DFT (PBEsol) run on In2GaSb3 in Imm2, -4.5% uniaxial strain along [010] finished: energy relative to the unstrained cell = 14.60 meV/atom, uniaxial stress, positive in tension = -3.167 GPa
MACE-MPA-0 (machine-learned potential) run on ordered SnS0.5Se0.25Te0.25 in C2/m finished: shear modulus (Hill average) = 18.76 GPa, Young's modulus (Hill average) = 49.73 GPa, Poisson's ratio (Hill average) = 0.325, longitudinal speed of sound in a polycrystal = 3.595 km/s, transverse speed of sound in a polycrystal = 1.830 km/s, elastic Debye temperature = 202.0 K
PET-OMat-S (machine-learned potential) run on ordered TlGaSe0.5Te1.5 in Fmm2, biaxial ε∥ = +1%, (100) plane finished: volume = 32.0 Å³/atom
PBEsol+D3 run on In2Zn2O5 in P63/mmc (remark: doubtful) finished: hole mass (harmonic mean over directions) = 3.810 m_e
GLLB-SC run on příbramite (copper antimony diselenide) in Pnma, (010) plane strained biaxially by -3%, remaining dimensions unchanged finished: computed smallest direct gap = 1.469 eV
GFN1-xTB (tight binding) run on Mo3ReS8 in Pmm2, +1% uniaxial strain along [001] (remark: doubtful: it relaxed to a cell whose proportions differ from the given one's by over 8%) finished: volume = 17.8 Å³/atom
PBE+D3(BJ) run on Na2CdSe2O6 in R-3m (remark: doubtful: it includes the strain energy of another functional's geometry) finished: energy of formation = -1.20 eV/atom
GFN1-xTB (tight binding) run on ordered Sn0.25Ge0.75 in R3m, biaxial ε∥ = -1%, (11-20) plane finished: energy relative to the unstrained cell = 1.810 meV/atom, mean in-plane stress, positive in tension = -1.055 GPa
DFT (PBEsol) run on NiMo in P4/mmm finished: volume = 12.7 Å³/atom
GW (G₀W₀@PBE) run on ordered GaP0.5As0.5 in P-4m2, lattice fixed to that of Al2PAs finished: computed band gap = 1.79 eV; vs lab value: unstrained GaP0.5As0.5 (alloy, F-43m): band gap 2.05 eV
DFT (PBEsol) run on Ge2SiN4 in Cc (remark: doubtful) finished: energy of formation = -0.44 eV/atom
optB88-vdW run on ordered LiTa0.5Nb0.5O3 in R-3, biaxial ε∥ = -0.8%, (0001) plane finished: computed smallest direct gap = 3.074 eV